Simulation summary

Compound  Symmetry  Functional  Calculated VBM–CBM gap [eV]
La6Pt4CuAuIn6  P-62m  v2-sregTM  0.00